DFT results

r²SCAN+rVV10 run on stibnite Sb2S3, boron atom occupying an antimony lattice site (BSb), on the 4c site with 6 S neighbours at a mean 2.84 Å finished: boron Bader net charge at a total defect charge of 0 = 1.73 e, boron Bader net charge at a total defect charge of -2 = 1.75 e